DFT results

HfSnSe4 in P-3m1, Cl substituting for Se (next to 3 Hf), 1 in 16 by TPSS -> calculated maximum bandgap in the neighbourhood of the Fermi energy 0.546 eV, calculated HOMO-LUMO energy gap ΔEHL 0.000 eV
In₂AsP in P3m1 by WC (remark: doubtful: the gap is so narrow that the bands may be crossed or inverted) -> calculated VBM–CBM gap 0.1 eV
Cu₂TlSe₂ in I4/mmm, S at the Se position, doped with 25% sulfur by GGA-PBE -> near-Fermi-level density of states (DOS, window half-width ≈ 0.4 eV) 0.514 states/eV per atom
AuCr2GaO4 in C2/m, under -1% of biaxial strain in the (001) plane (on the ordered crystal's own axes) by GGA-PBEsol (remark: not the ground state) -> lattice parameter along the a axis 12.50 Å, lattice parameter b 2.898 Å, unit-cell edge length c 5.061 Å
MnFeO₃ in R3c by LAK (remark: not the ground state; doubtful: it includes the strain energy of another functional's geometry) -> heat of formation -1.9 eV per atom
Li₂ScTa in Pmm2, Zn at the Li position (next to 6 Li, 4 Sc and 2 Ta), doped with 25% zinc by DFT-LDA -> near-Fermi-level density of states (DOS, window half-width ≈ 0.4 eV) 0.694 states/eV per atom
Mg₃SnPb₂S₃Se₃ in Cm by GGA-PBE -> ρ 5.492 g/cc, ⟨dNN⟩ 2.771 Å, lattice parameter along the a axis 6.969 Å, lattice parameter b 12.07 Å, unit-cell edge length c 7.136 Å, conventional unit-cell parameter β 109.0 °
ZrPtS₂Te₂ in Pm, two-dimensional structure, thickness of 2 layers by rev-vdW-DF2 -> near-Fermi-level density of states (DOS, window half-width ≈ 0.2 eV) 0.268 states/eV per atom